Computed values

With rev-vdW-DF2, we obtain for Ta(NH2)(HF)F2(ads) on nitrogen-terminated ε-TaN(10-11) (remark: some starts fell apart, so it may be short-lived) a r(Ta–N) within the adsorbate of 2.36 Å and a longest N–H bond in the adsorbed species of 1.04 Å.